Computed values

Compound & Symmetry & Method & Remark & ΔE_f [eV/atom] \\
\hline
ZrTaAlC & P-6m2, hexagonal & GGA-PBEsol & - & -0.66 \\
Ca4RuIrRh2N4 & Fmmm, orthorhombic & GGA-PBEsol & - & -0.63 \\
MgSrZn2O4 & I-42m, tetragonal & SevenNet-l3i5 (machine-learned potential) & - & -1.98 \\
Ag3In2GaO6 & C2/m, monoclinic & OFR2 & - & -1.21 \\
PtB2 (platinum diboride) & Pmmn, orthorhombic & HSE & doubtful: it includes the strain energy of another functional's geometry & 0.17 \\
AlIn3Te4 & Pm-3m, cubic & r²SCAN & - & -0.33 \\
ZnPbSb2 & I-42d & r2SCAN+rVV10 & - & 0.02 \\
Mn2Fe2HfZrSi4 & C222 & r2SCAN+rVV10 & - & -0.61 \\
Ni2Ga2Ge & P-3m1, trigonal & MS2 & doubtful: it includes the strain energy of another functional's geometry & -0.36 \\
TlAlMo2O8 & P-3m1 & GGA-PBEsol & - & -2.11 \\
In3GaSbAs3 & Amm2, orthorhombic & r²SCAN & - & -0.35 \\
CdGaSbSe & R3m & SevenNet-l3i5 (machine-learned potential) & - & -0.39 \\
CoPd5 & Cmmm, orthorhombic & HSE & - & -0.25 \\
CsZnBiF6 & P312, trigonal & HSE & - & -2.55 \\
Hf2Ru3Ni & R-3m, rhombohedral & GGA-PBEsol & - & -0.38 \\
Rb2ZrCl4Br2 & I4/mmm & GAM & - & -1.79 \\
SrYAl3Ga & R3m, rhombohedral & r2SCAN+D3(BJ) & - & -0.44 \\
Sr5Ca3N4Se & Cm, monoclinic & GGA-PBEsol & - & -0.86 \\
La2CuAg & R3m, rhombohedral & HSE & - & -0.02 \\
ZrRhNiGa & F-43m, cubic & r2SCAN+rVV10 & - & -0.69 \\
TaNi3 & Pm-3m & HSE & - & -0.07 \\
Rb2SrSnS4 & I-42m, tetragonal & r2SCAN+D3(BJ) & - & -1.49 \\
YRuAl2 & Cmcm, orthorhombic & optB86b-vdW & doubtful: it includes the strain energy of another functional's geometry & -0.57 \\
HfGe2 (hafnium digermanide) & Fddd, orthorhombic & GAM & - & -0.49 \\